First-principles data

[DFT (PBE)] IrPtSi2 (space group Pmc21): electronic DOS in a window of about ±0.2 eV centered on the Fermi energy = 0.150 states/eV per atom